When the a-Al0.6Si0.4N1.13–Si interface is calculated with dielectric-dependent PBE0 (remark: a learned potential made the glass; this method failed its lab check), the calculated insulator gap is 4.251 eV.

When the a-TaO2.14N0.24–monolayer MoS2 interface is calculated with dielectric-dependent PBE0 (remark: a learned potential made the glass; this method failed its lab check), the calculated insulator gap is 4.781 eV.

When the a-Mg0.7Si0.3O1.3–Si interface is calculated with dielectric-dependent PBE0 (remark: a learned potential made the glass; this method failed its lab check), the calculated insulator gap is 7.026 eV.

We ran dielectric-dependent PBE0 on the a-Si0.9Ba0.1O1.63N0.18–GaN interface (remark: a learned potential made the glass) and found that its calculated insulator gap is 7.302 eV.

When the a-Ga2Zn2O5–monolayer MoS2 interface is calculated with dielectric-dependent PBE0 (remark: a learned potential made the glass; this method failed its lab check), the calculated insulator gap is 3.858 eV.

We ran dielectric-dependent PBE0 on the a-Si0.7Al0.3O1.85–monolayer MoS2 interface (remark: a learned potential made the glass; this method failed its lab check) and found that its calculated insulator gap is 8.938 eV.

We ran dielectric-dependent PBE0 on the a-Si0.9Mg0.1O1.9–monolayer WS2 interface (remark: a learned potential made the glass; this method failed its lab check) and found that its calculated insulator gap is 8.866 eV.

We ran dielectric-dependent PBE0 on the a-Ta0.6Mg0.4O1.9–GaN interface (remark: a learned potential made the glass) and found that its calculated insulator gap is 6.275 eV.

When the a-Ga0.6Al0.4O1.5–monolayer MoS2 interface is calculated with dielectric-dependent PBE0 (remark: a learned potential made the glass; this method failed its lab check), the calculated insulator gap is 5.384 eV.

When the a-Hf0.8Ti0.2O2–GaN interface is calculated with dielectric-dependent PBE0 (remark: a learned potential made the glass), the calculated insulator gap is 5.593 eV.

We ran dielectric-dependent PBE0 on the a-SnO2–monolayer WS2 interface (remark: a learned potential made the glass; this method failed its lab check) and found that its calculated insulator gap is 2.889 eV.

When the a-Si0.9Nb0.1O2.05–4H-SiC interface is calculated with dielectric-dependent PBE0 (remark: a learned potential made the glass), the calculated insulator gap is 8.611 eV.

When the a-Ga0.8Zn0.2O1.4–GaN interface is calculated with dielectric-dependent PBE0 (remark: a learned potential made the glass), the calculated insulator gap is 4.640 eV.

When the a-Si0.6B0.4O1.8–4H-SiC interface is calculated with dielectric-dependent PBE0 (remark: a learned potential made the glass), the calculated insulator gap is 10.394 eV.

We ran dielectric-dependent PBE0 on the a-Ba0.7Ta0.3O1.45–Si3Ge interface (remark: a learned potential made the glass; this method failed its lab check) and found that its calculated insulator gap is 5.110 eV.

We ran dielectric-dependent PBE0 on the a-Ga0.7La0.3O1.5–4H-SiC interface (remark: a learned potential made the glass) and found that its calculated insulator gap is 5.065 eV.

We ran dielectric-dependent PBE0 on the a-Si0.7Ba0.3O1.7–GaN interface (remark: a learned potential made the glass) and found that its calculated insulator gap is 7.669 eV.

We ran dielectric-dependent PBE0 on the a-Hf0.9Ca0.1O1.16N0.5–4H-SiC interface (remark: a learned potential made the glass) and found that its calculated insulator gap is 4.238 eV.

We ran dielectric-dependent PBE0 on the a-Ti0.9Sc0.1O1.95–GaAs interface (remark: a learned potential made the glass; this method failed its lab check) and found that its calculated insulator gap is 4.767 eV.

We ran dielectric-dependent PBE0 on the a-Al0.5Hf0.5O1.27N0.32–InSb interface (remark: a learned potential made the glass; this method failed its lab check) and found that its calculated insulator gap is 5.511 eV.

When the a-Hf0.8Sr0.2O1.8–4H-SiC interface is calculated with dielectric-dependent PBE0 (remark: a learned potential made the glass), the calculated insulator gap is 6.337 eV.

When amorphous Hf0.7Sr0.3O1.7 on SiGe is calculated with dielectric-dependent PBE0 (remark: a learned potential made the glass; this method failed its lab check), the calculated insulator gap is 6.070 eV.

We ran dielectric-dependent PBE0 on amorphous Sc2O3 on Ge (remark: a learned potential made the glass; this method failed its lab check) and found that its calculated insulator gap is 5.777 eV.

We ran dielectric-dependent PBE0 on amorphous La0.6Ta0.4O1.38N0.35 on GaN (remark: a learned potential made the glass) and found that its calculated insulator gap is 4.500 eV.